Compound  Symmetry  Case  Method  Remark  Result
Hf₂Si₂O₅N₂ (amorphous)  -  reaction Hf-O + HCl → Hf-Cl + H-O of one molecule with one Hf-O bond, mean over 3 typical bonds  r²SCAN+rVV10  this method missed its lab check on reaction energies; a learned potential made the glass; the search is unsure in glasses with a metal; many such bonds gave no path; at some sites the attacked bond doesn't fully break; at some sites it includes a lasting rearrangement of the glass  reaction energy (from the free gas and the empty glass, negative if favourable) 0.09 eV
InAl₃As₄  P4̄3m, #215  Hf-on-In substitution (Hf_In), an ordered alloy  DD-RSH-CAM  spin-orbit coupling matters here, and is left out; less sure for a partly filled d or f shell; this method missed its lab check  transition level above valence band (+1/0) 1.73 eV; transition level below conduction band (+1/0) 0.53 eV
TiN(111), with a full layer of NH in the places of the next N  -  reaction N-H* + ZnEt2 → N-ZnEt* + C2H6 (first ligand exchange), 0.93 nm² cell  RPBE//r²SCAN+rVV10  not checked against measurements  adsorption energy before reaction (negative if bound) 0.37 eV; reaction energy (from the separated reactants to the separated products) -0.69 eV; reaction energy (from the separated reactants to the adsorbed products, before desorption) -0.46 eV; desorption energy of the gaseous product -0.23 eV
tausonite (strontium titanate)  -  Br-on-O substitution (Br_O)  HSE06 + a hydrogenic model with r²SCAN's band mass  the host's gap is unsure; this method missed its lab check  transition level above valence band (+1/0) 3.33 eV; transition level below conduction band (+1/0) 0.00 eV
Ga_Si near the interface of the SiO₂-capped polar faces of GaN  -  5.7 Å into the amorphous SiO2 from interface 2, the N face, (000-1), of GaN against SiO2, at a site bonded to 4 O  hybrid DFT (HSE06)  one site in one model  net spin moment (charge state -1) 0.00 μB; length of the Ga atom's shortest bond, to O (charge state -1) 1.805 Å; intrinsic atomic orbital (IAO) charge of the Ga atom (charge state -1) 1.23 e
the reactant complex of the gas-phase ligand exchange Ru(dmpd)2 + AlCl3 → Ru(dmpd)Cl + Al(dmpd)Cl2  -  singlet; dmpd: 2,4-dimethylpentadienyl  ωB97X-D3(BJ)  -  entropy at 298 K and 1 bar relative to the separated reactants -182.1 J/(mol K); Ru-Al distance (additional bond between the two reactants) 2.66 Å; Ru-Al Mayer bond order (additional bond between the two reactants) 0.33; C-Al distance (additional bond between the two reactants) 2.70 Å; C-Al Mayer bond order (additional bond between the two reactants) 0.16; total Hirshfeld charge on the first reactant's atoms 0.51 e
H interstitial near the o-HfO₂(100)/a-SiO₂ interface  -  4.0 Å into the orthorhombic HfO2 from interface 2, bonded to 1 O at charge +1, bonded to 3 Hf at charge -1, Fermi level at the VBM of orthorhombic HfO2, against H2 molecules  hybrid DFT (HSE06)  one site in one model; the H stays a proton, with its electrons on the stack's own atoms; not checked against measurements  formation energy (charge 0) 2.50 eV
ligand dissociation step on Ir(100) (SiHOC(CF₃)(CHC(CF₃)(O))* → hfac* + SiH*)  -  hfac: hexafluoroacetylacetonate  optB88-vdW//rev-vdW-DF2  not checked against measurements  reaction energy (each species adsorbed separately) -0.57 eV
uncoated GaN(101̄0) substrate  -  ordered monolayer of the phosphonic acid C12H27O3P (R-PO(OH)2 → RPO3H* + H*, R = dodecyl, H* on a surface anion), 2.43 molecules per nm², 2 per cell  rev-vdW-DF2  this kind of calculation missed its lab check; such changes were mostly too negative; protons moved, so the layer isn't quite the equation's product  change in work function on coating (the step in the vacuum level, with no band bending) 0.60 eV
gas-phase dissociative electron attachment e⁻ + Zr(OMe)4 → Zr(OMe)3 + OCH3⁻  -  -  CCSD(T)//ωB97X-D3(BJ)  not checked against measurements  thermochemical threshold energy at 0 K 3.39 eV
amorphous In-Ga-Zn-O (In:Ga:Zn = 1:1:4)  -  O atom (bonded to 1 In, 1 Ga and 1 Zn; 3.12 Å from the defect) at an O vacancy holding one H (charge +1; as H on metal; the missing O was bonded to 1 In, 1 Ga and 2 Zn; nearest metals Ga at 1.8 Å, Zn at 2.0 Å, In at 2.5 Å, Zn at 2.6 Å and Ga at 3.2 Å)  DFT (r2SCAN)  such values missed their lab check; a learned potential made the glass  quadrupole coupling C_Q of ¹⁷O 4.65 MHz; field-gradient asymmetry η 0.51
initially clean Au(100) after adsorption of 3.0 S atoms per nm²  -  reaction H2S(g) → S(surface) + H2(g), 1.34 nm² cell  r²SCAN+rVV10  this method missed its lab check  mean reaction energy (from zero up to this coverage) -0.72 eV
a-In₂O₃  -  In atom (bonded to 6 O; 3.50 Å from the defect) at interstitial H (charge +1; as a hydroxyl; nearest metals In at 2.4 Å, In at 2.4 Å, In at 2.5 Å, In at 2.7 Å and In at 3.5 Å)  DFT (r2SCAN)  such values missed their lab check, which had only other elements; a learned potential made the glass; the structure isn't a minimum in HSE06  quadrupole coupling C_Q of ¹¹⁵In -103 MHz; field-gradient asymmetry η 0.59
amorphous InGaZnO4 with 6.9 OH per nm²  -  band of the bend of OH bonded to Ga (mixed with the bend of OH bonded to two Zn; one mode per cell) at the reacting site before the step O-SiH2(NEt2)* + H2O → O-SiH2(OH)* + HNEt2 (earlier: SiH2(NEt2)2 binds at O-H and loses NEt2 as HNEt2), 1.2 nm² cell  r²SCAN+rVV10  such values missed their lab check in r2SCAN+rVV10; one small patch, and a learned potential made the glass  harmonic wavenumber 826 cm-1
TaN (tantalum nitride)  P6̄2m, #189  Y diffusing by the vacancy mechanism, on Ta's site, paired with a vacancy of Ta  RPBE on r²SCAN geometries  not checked against measurements; activation energies built on it missed their lab check  migration barrier (within the (001) plane) 3.42 eV; upper bound on the migration barrier (in all three dimensions) 3.72 eV; top of the highest hop in which the guest moves (above the lowest guest-vacancy pair) 1.77 eV
(0001) surface of α-quartz SiO₂ bearing 9.7 geminal silanols per nm², with 4.2 HCl per nm² added  -  recoil ejection of HCl from the surface, kick along the outward normal to the group HCl as a whole, which has no covalent bonds to the surface and whose H lies 0.93 Å below the highest atom, 1.44 nm² cell at 0 K, one trajectory after a recoil of 0.381 eV  r²SCAN molecular dynamics  may be off, as the trajectory didn't conserve energy well  rise of the HCl (at 314.8 fs) 3.51 Å; rise of the HCl (at 383.8 fs) 4 Å
perovskite BaZrO₃ supercell of 8 formula units with 1 Ba replaced by Zr and another 1 Ba removed  -  lowest arrangement found, stress-free, space group Pmm2  DFT (PBEsol)  not checked against measurements  lowest zone-center optical phonon (39-atom cell, no LO-TO splitting) 62 cm-1; highest zone-center optical phonon (39-atom cell, no LO-TO splitting) 784 cm-1
α-Al2O3  R-3c  interstitial Au, charge 0, spin 1/2, about C1 symmetry, nucleus: Al with 5 O at 1.77 to 2.10 Å, 2.41 Å from the atom with the most spin  hybrid DFT (HSE06)  this charge is never the stable one; the isotropic part lacks core polarization  principal ²⁷Al hyperfine value (smallest in size) 83.8 MHz; principal ²⁷Al hyperfine value (middle in size) 83.9 MHz; principal ²⁷Al hyperfine value (largest in size) 100 MHz
an extra O atom in amorphous VN  -  begun with parallel moments, mean over cells, at the most stable site  DFT (PBEsol)  a most stable site has a host atom moved to another place, and a lower one may have been missed; a learned potential made the glass  distance from O to the nearest host atom 1.94 Å; coordination number of O 4
HCOOH on CH₂CHCHCH₂/Ru(0001) at a precoverage of 2.0 CH₂CHCHCH₂/nm²  -  1.02 nm² cell  r²SCAN+rVV10//rev-vdW-DF2  the same calculation in rev-vdW-DF2 missed its lab check on clean surfaces  adsorption energy (negative if bound) -0.98 eV; change in adsorption energy from the clean surface (positive if weaker) 0.04 eV
4H-silicon carbide  -  interstitial Mo (Moᵢ), 4H polytype, charge +3, spin 3/2, about C3v symmetry, nucleus: C with 4 Si at 1.88 to 2.06 Å and 1 Mo at 2.11 Å, 2.11 Å from the atom with the most spin, mean of 3 alike  PBEsol on HSE06 geometries  the ground state is unsure  isotropic ¹³C hyperfine coupling a 0.81 MHz; axial ¹³C hyperfine coupling b (A∥ = a + 2b) -3.03 MHz; net spin on the atom (in its Voronoi cell) 0.222 electrons
gas-phase abstraction reaction of O atoms with Al(C₂H₅)₃ to give Al(C₂H₄)(C₂H₅)₂ and OH  -  -  PW6B95-D3(BJ)//ωB97X-D3(BJ)  the same calculation in ωB97M-V missed its lab check on activation energies; the saddle lies below the separated products  activation enthalpy at 298 K (from separated reactants, triplet path) -171.8 kJ/mol
amorphous In-Zn oxide (In:Zn = 2:1)  -  O atom (neighbours Zn at 1.97 Å (which has 4 O), In at 2.05 Å (6 O), In at 2.15 Å (5 O), Zn at 2.30 Å (5 O)), defect-free, quenched sample 1, 1 eV broadening, energy scale calibrated to ZnO's measured peak  r²SCAN with a full core hole  such values missed their lab check; a learned potential made the glass  onset of the O K-edge absorption (where the cross-section reaches 0.25 Mb) 531.62 eV; centroid of the O K-edge absorption (over 528 to 548 eV) 538.21 eV; peak energy of the O K-edge absorption (1st of 3 peaks) 533.6 eV; peak energy of the O K-edge absorption (2nd of 3 peaks) 537.2 eV; peak energy of the O K-edge absorption (3rd of 3 peaks) 539.4 eV
gaseous GeF3(OH)  -  name: trifluoro(hydroxy)germane  binary-encounter-Bethe (BEB) theory on G0W0 levels//ωB97X-D3(BJ)  not checked against measurements  electron-impact ionization rate coefficient (Maxwellian electrons, kT = 2 eV) 2e-17 m³/s; electron-impact ionization rate coefficient (Maxwellian electrons, kT = 3 eV) 3.5e-16 m³/s; electron-impact ionization rate coefficient (Maxwellian electrons, kT = 5 eV) 4.1e-15 m³/s; electron-impact ionization rate coefficient (Maxwellian electrons, kT = 10 eV) 3.3e-14 m³/s
m-hafnium oxide  -  Pd-on-Hf substitution (Pd_Hf), charge +2, spin 1, about C1 symmetry, nucleus: O with 1 Pd at 2.00 Å and 2 Hf at 2.29 to 2.39 Å, with the most spin  r²SCAN on HSE06 geometries  -  quadrupole coupling eQVzz/h of ¹⁷O -8.49 MHz; net spin on the atom (in its Voronoi cell) 0.733 electrons
Pt_Si–H complex near the SiO₂/Si(001) interface (model 3)  -  3.4 Å into the Si from interface 1  hybrid DFT (HSE06)  one site in one model; the passivant doesn't stay bonded at the defect  net spin moment (charge state 0) 1 μB; largest Hirshfeld spin of one atom, on Pt (charge state 0) 0.20 μB
dissociation of adsorbed SiHCl₃ into SiHCl₂* and Cl* on Si-terminated WSi₂(112) (tetragonal phase) bearing 4.0 N(CH₃)₂ per nm²  -  1.24 nm² cell  harmonic transition-state theory on rev-vdW-DF2  this method missed its lab check on clean surfaces' barriers; the barrier may be too low, as DFT didn't follow the whole path  log10 of the forward rate constant in s⁻¹ (200 °C) 2.9; log10 of the forward rate constant in s⁻¹ (300 °C) 4.7; log10 of the forward rate constant in s⁻¹ (400 °C) 6.0; log10 of the backward rate constant in s⁻¹ (300 °C, per site at unit coverages) -0.1; log10 of the reaction probability per collision from the gas (300 °C, if the layer doesn't block it) -8.4
Pd solute at the Σ9(114)[11̄0] STGB in fcc Cu  -  one solute atom per 1.08 nm²  DFT (r2SCAN)  this method missed its lab check  segregation energy from a substitutional site in bulk Cu (negative if bound) (most stable site) -0.33 eV
NH₃-assisted hydrolysis of the Ge–Si bond in the SiGe cluster model Ge(SiH₃)₂(OH)-SiH₃ in aqueous solution  -  3 further explicit waters, etchant at 1 mol/L, associative path  ωB97M-V/SMD//B3LYP-D4  this method missed its lab check; no saddle was found, so a constrained structure stands in for it  electronic energy of the second transition state relative to the separated reactants (Ge-Si breaks) 58.5 kJ/mol
MgO (magnesium oxide)  -  Cr-on-Mg substitution (Cr_Mg), net spin 2 μB at charge +2 and 3 μB at charge +1  DD-r²SCAN  -  transition level above valence band (+2/+1) 1.06 eV; transition level below conduction band (+2/+1) 7.56 eV
gas-phase abstraction Sc(acac)3 + H → Sc(CH3C(O)CHC(CH2)O)(acac)2 + H2  -  acac: acetylacetonate  ωB97X-D3(BJ)  -  activation entropy at 298 K and 1 bar (from separated reactants, doublet path) -83.4 J/(mol K); zero-point contribution to the activation enthalpy (from separated reactants, doublet path) -6.7 kJ/mol
β-silicon nitride  -  Sc-on-Si substitution (Sc_Si), charge 0, spin 1/2, about Cs symmetry, nucleus: Si with 4 N at 1.73 to 1.75 Å, 3.33 Å from the atom with the most spin, mean of 4 alike  hybrid DFT (HSE06)  the isotropic part lacks core polarization  principal ²⁹Si hyperfine value (smallest in size) 3.74 MHz; principal ²⁹Si hyperfine value (middle in size) 5.15 MHz; principal ²⁹Si hyperfine value (largest in size) 5.34 MHz